Simulation summary

With DFT (r2SCAN), we obtain for CaLaIr$_2$Ga (Imm2) a Ca-3d N(E$_F$) per eV per Ca atom of 0.17, a La-5d N(E$_F$) per eV per La atom of 0.65, a La-4f N(E$_F$) per eV per La atom of 0.085, an Ir-5d N(E$_F$) per eV per Ir atom of 0.44, a Ga-4s N(E$_F$) per eV per Ga atom of 0.051 and a Ga-4p N(E$_F$) per eV per Ga atom of 0.54.
With DFT (r2SCAN), we obtain for Mg4AgIn7 (C2/m) a R at λ = 450 nm of 88 %, a R at λ = 550 nm of 87 %, a R at λ = 633 nm of 86 % and a R at λ = 650 nm of 85 %.
With r2SCAN + SOC, we obtain for AgCuV2O6 (C2/c) a magnitude of the valence-band spin splitting of 0.00 meV, a k-linear spin-splitting coefficient of the valence band of 0.00 eV Å, a magnitude of the conduction-band spin splitting of 0.00 meV and a linear spin-splitting coefficient of the conduction band of 0.00 eV Å.
Calculations on Rb$_2$NiAuO$_4$ (Cm) with r2SCAN+U yield an elastic tensor component C$_{11}$ of 70.3 GPa, an elastic tensor component C$_{12}$ of 26.1 GPa, an elastic tensor component C$_{13}$ of 26.1 GPa, an elastic tensor component C$_{22}$ of 23.9 GPa, an elastic tensor component C$_{23}$ of 15.2 GPa and an elastic tensor component C$_{33}$ of 189 GPa.